According to r2SCAN, Mn₂TaB [Fm3̄m] has an atomic volume of 11.3 Å3/atom.